First-principles data

formation of MoO(OH)2F2 from MoO2F2 and H2O via gas-phase addition
functional: transition-state theory with Eckart tunneling on ωB97M-V//ωB97X-D3(BJ)
remark: not checked against measurements; may be far slower at low pressure
log10 k_HPL at 100 °C (k in cm³/molecule/s): -21.7
log10 k_HPL at 200 °C (k in cm³/molecule/s): -20.1
log10 k_HPL at 300 °C (k in cm³/molecule/s): -19.0
log10 k_HPL at 400 °C (k in cm³/molecule/s): -18.2

aqueous cleavage of the Si-N bond of Si(OPO(OH)2)(OH)2-NHSiH3 (a cluster model of nitride in phosphoric acid) by acid hydrolysis with H3O⁺, 3 further explicit waters, etchant at 1 mol/L, associative path
functional: ωB97M-V/C-PCM//B3LYP-D4
remark: this method missed its lab check
Gibbs energy change ΔG for forming the prereaction complex from the separated reactants at 25 °C: 11.2 kJ/mol
G_rel of the 1st TS (forming Si–O bond, 25 °C, zero at separated reactants): 26.3 kJ/mol
G(first intermediate, adduct) − G(separated reactants) at 25 °C: 4.5 kJ/mol
free energy of the hydrogen-transfer transition state TS2 with respect to the isolated reactants at 25 °C: 11.1 kJ/mol
Gibbs energy ΔG of the 2nd intermediate (addition complex) relative to the infinitely separated reactants at 25 °C: 6.8 kJ/mol
Gibbs free energy of TS3 (Si-N bond cleavage) relative to the separated reactants at 25 °C: 18.4 kJ/mol

La on the Hf sublattice at the 180° domain boundary on (100) in polar orthorhombic Hf0.5Zr0.5O2 (Pca2_1, No. 29), with the tetragonal pattern kept and the polar layers in register, cations ordered in planes that alternate along c, charge -1, defect at (0, 0, 0) of the non-polar parent's cell, one defect per 51 Å² of wall
functional: PBEsol on r2SCAN+rVV10 geometries
remark: not checked against measurements; uncorrected for its images' field, which can attract the wall
magnitude of ΔE between the domains on either side of the wall: 0.024 eV

hydroxylated wurtzite ZnO(0001) surface with 5.6 OH per nm² in bridge sites, surface Zn atom (bonded to 3 O, and to O of the adsorbate; 1.2 Å below the adsorbate-free surface's top heavy atom) beside reacted EtOH (split into C2H5O (on Zn) and H (on O)), coverage 0.92 per nm²
functional: HSE06 ΔSCF on r2SCAN+rVV10 geometries
remark: the slab has an unscreened polarization field; the slab's own field lowers the top's lines by roughly 0.2 eV against the substrate's; its calibration, in a metal, may not carry over; other products may be lower
Zn 2p3/2 XPS peak position on a binding-energy scale zeroed at the adsorbate-free surface's vacuum level and calibrated with one measured line: 1024.21 eV

β-Si3N4, Y-on-Si substitution, charge -1, no free-carrier scattering, 1e20 defects/cm³
functional: r2SCAN + T-matrix and Boltzmann transport
remark: this method missed its lab check on dopants that give free carriers; the defect's scattering is probably a little low; this method makes the pure crystal's conductivity far too high
average rate of phonon scattering by defects at 2 THz: 11 ns⁻¹
average rate of phonon scattering by defects at 3 THz: 340 ns⁻¹
average rate of phonon scattering by defects at 4 THz: 440 ns⁻¹
average rate of phonon scattering by defects at 6 THz: 200 ns⁻¹
average rate of phonon scattering by defects at 8 THz: 190 ns⁻¹
average rate of phonon scattering by defects at 12 THz: 160 ns⁻¹

monoclinic HfO2 [P21/c], Fe on Hf's site, charge +2, spin 3, about C1 symmetry, nucleus: Hf with 7 O at 2.02 to 2.23 Å, 3.91 Å from the atom with the most spin
functional: r2SCAN on HSE06 geometries
remark: hardly checked against measurements for such a metal; a lower, rearranged state exists; the isotropic part lacks core polarization
A_iso(¹⁷⁷Hf): -5.01 MHz
dipolar ¹⁷⁷Hf hyperfine coupling constant T (A∥ = a_iso + 2T): 0.13 MHz

a free-standing (11-20) film of 10 cation layers cut from wurtzite (P63mc) GaN, with 3 H2O taken up on each face per 29 Å² cell
functional: one-shot HSE06 on r2SCAN+rVV10 orbitals and geometries
remark: the same calculation in r2SCAN+rVV10 missed its lab check
γ_surf (mean of both faces, relative to the crystal and free H2O at 0 K): -0.98 J m⁻²
ΔE_ads per H2O vs. the bare slab (exothermic if negative): -1.702 eV

isolated neutral K–Xe diatomic system, lowest electronic state found, spin-unrestricted
functional: scalar-relativistic r2SCAN
⟨S²⟩ at 0.25 Å: 0.81
⟨S²⟩ at 0.3 Å: 3.76
⟨S²⟩ at 0.35 Å: 0.76
⟨S²⟩ at 0.4 Å: 0.75
⟨S²⟩ at 0.45 Å: 0.76
⟨S²⟩ at 0.5 Å: 0.76

V_O–2H complex near the interface of a-Al2O3 on a-InGa3Zn2O8, 4.9 Å into the amorphous InGa3Zn2O8 from interface 1
functional: HSE06 hybrid DFT
remark: one site in one model; the passivant doesn't stay bonded at the defect; not checked against measurements
energy released on binding 2 free H atoms, for EF = E_CBM of amorphous InGa3Zn2O8: 5.08 eV

interstitial hydrogen in amorphous indium gallium oxide (In:Ga = 2:1), 180-atom sample no. 8
functional: r2SCAN meta-GGA
remark: a learned potential made the glass; not checked against measurements; the RPA puts such levels lower in energy
level depth EC − ε(+1/-1) with each charge at its own most stable site (charge -1 limited to the hydride form): -1.45 eV

Ru(cyclo[C(CH2CH2)CHCHCHCH]) on the Ru(10-11) surface
functional: rev-vdW-DF2
remark: this method missed its lab check
formation energy referenced to solid Ru and gas-phase CH4 and H2: 5.63 eV

aqueous Ge-O scission with OH⁻ as the etching species (Ge(OH)2F-OGe(OH)3 cluster for GeO2), 3 further explicit waters, etchant at 1 mol/L, associative path
functional: r2SCAN-D4/SMD//B3LYP-D4
remark: this method missed its lab check; the change with temperature is unreliable
log₁₀(k_TST/s⁻¹) per bond (80 °C, [etchant] = 1 M): 5.1

Gd,Ti-codoped polar orthorhombic (Pca2_1) HfO2 with Gd on 6.25% and Ti on 3.12% of the cation sites and compensating vacancies on 1.56% of the O sites, stress-free, one quasi-random Hf29Gd2TiO63 cell, single domain, axis 1 the long one and 3 along the polarization as counted from fluorite
functional: HSE06 hybrid DFT
remark: not checked against measurements
e33: -1.60 C m⁻²
e31: -2.71 C m⁻²
e32: -1.76 C m⁻²
e15: -0.38 C m⁻²
e24: 0.51 C m⁻²

Ge(100)-(2×1):H,OH (one of each per dimer, OH at the same end of every dimer in a row), band of the Ge-H stretch of GeH bonded to three Ge (4 modes per cell), 1.3 nm² cell
functional: rev-vdW-DF2
remark: not checked against measurements
IR intensity per cell with the field normal to the surface: 79 km/mol

Ti(N(CH3)2)4 adsorbed on Al-terminated γ-TiAl(110)
functional: rev-vdW-DF2
vibrational zero-point energy change accompanying adsorption: 0.13 eV
net Bader charge of the adsorbate: -0.68 e
ΔWF on adsorption, 1.83 nm² per adsorbate: -1.00 eV
highest unscaled harmonic adsorbate frequency ω_max: 3032 cm-1

Mn monomer on Al(111)
functional: r2SCAN+rVV10
remark: this method missed its lab check on metal adatoms
energy of adsorption from the free atom (negative for stable adsorption): -2.138 eV

3C-SiC [F-43m], Ge on Si's site, neutral
functional: PBEsol (partly with r2SCAN force constants) + T-matrix
remark: not checked against measurements
phonon-scattering resonance frequency f_res: 6.0 THz

gas-phase ion-pair formation e⁻ + HfEtCl3 → HfEtCl2⁺ (rearranged) + Cl⁻ + e⁻
functional: B2GP-PLYP-D3(BJ)//ωB97X-D3(BJ)
remark: not checked against measurements
thermochemical threshold Eth(0 K): 8.67 eV

wurtzite Al0.67Sc0.33N(0001) thin-film capacitor with its top and bottom Al(111) electrodes shorted together, 8 cation planes thick, ordered alloy with zigzag chains of the rarer cation, fcc Al strained to fit the film, abrupt single-domain model, with 1/3 O added for each outermost cation at its top interface, polarized away from the top interface
functional: PBEsol on r2SCAN+rVV10 geometries
remark: the same calculation in HSE06 missed its lab check; an electrode reconstructed
electron barrier height for polarization directed away from the interface: 1.54 eV
n-type SBH (polarization into the interface): 0.73 eV
hole Schottky barrier height with polarization pointing away from the interface: 1.03 eV
hole SBH at the interface on the head side of the polarization vector: 1.84 eV

one hafnium atom on free-standing monolayer 1H-MoSe2 with one molybdenum vacancy, where it lands
functional: r2SCAN+rVV10
net Bader charge of Hf: 1.73 e
Hirshfeld-partitioned spin magnetization on Hf: 0.10 μB
net spin moment: 2 μB
shortest Hf-Se distance: 2.41 Å

formation of Mo(HCOO)(OH)Br2 from MoO2Br2 and HCHO via gas-phase addition
functional: PBE0-D3(BJ)//ωB97X-D3(BJ)
remark: not checked against measurements
ΔHTS (298 K, singlet, step 2 of 2, vs. separated reactants): 179.8 kJ/mol

the gas-phase reaction GeH2I2 → GeH2I + I
functional: a collision-limit estimate on PBE0-D3(BJ)
remark: not checked against measurements
log₁₀ of the upper-bound high-pressure-limit rate coefficient in s⁻¹ at 200 °C: -11.9
log₁₀ of the upper-bound high-pressure-limit rate coefficient in s⁻¹ at 300 °C: -6.9
log₁₀ of the upper-bound high-pressure-limit rate coefficient in s⁻¹ at 400 °C: -3.4

amorphous phase of In-Ga-Zn-O with 1:1:2 cation stoichiometry, In atom (bonded to 5 O at 2.07 to 2.38 Å), defect-free, quenched sample 3
functional: r2SCAN meta-GGA
remark: such values missed their lab check, which had only other elements; a learned potential made the glass
¹¹⁵In quadrupolar coupling constant C_Q: 189 MHz
asymmetry ηQ of the quadrupole coupling tensor: 0.81

Ir [Fm-3m], free-standing 0.77 nm thick (100) film, 4 atomic layers, 300 K, current along [001]
functional: r2SCAN meta-GGA
remark: not checked against measurements
width-normalized ballistic conductance: 22.2 G₀/nm
conductance per unit cross-section in the ballistic limit: 2.23 ×10¹⁵ S/m²
ballistic conductance per unit area relative to bulk: 1.10
electrical conductivity normalized to the bulk value for the same constant relaxation time: 0.769